r2SCAN+U run on NaLaCoWO6 (P21) finished: distance to the convex hull = 0.0 meV atom⁻¹, theoretical density = 6.86 g/cm3
r²SCAN run on La2PtAg3 (Pmm2) finished: enthalpy of formation = -0.5 eV/atom
r²SCAN run on TiRu4Al3 (I4/mmm) finished: N_3d(EF) of Ti in states/(eV·Ti atom) = 0.28, N_4d(EF) of Ru in states/(eV·Ru atom) = 1.21, N_3p(EF) of Al in states/(eV·Al atom) = 0.24
r²SCAN run on La2Pt6Sn (C2/m) finished: reflectance at a wavelength of 450 nm = 48 %, reflectance at a wavelength of 550 nm = 52 %, reflectance at a wavelength of 633 nm = 57 %, reflectance at a wavelength of 650 nm = 58 %
r²SCAN run on Sr5Ca24 (I-43m) finished: enthalpy of formation = 0.0 eV/atom
r2SCAN+U shifted to the HSE06 gap run on ZnMn2SnO6 (R3) finished: ordinary refractive index at 589 nm = 2.84, refractive index along the c axis at 589 nm = 3.59
r2SCAN+rVV10 run on Ba12GaSi3S20 (Pm) finished: rigidity modulus = 23.9 GPa, Young's modulus = 61.2 GPa, Poisson ratio = 0.28, theoretical density = 4.18 g/cm3, bulk modulus B = 45.2 GPa, universal elastic anisotropy index = 0.12
r²SCAN run on strontium niobium oxynitride (P4mm) finished: energy separation ΔE to the next valence band = 0.71 eV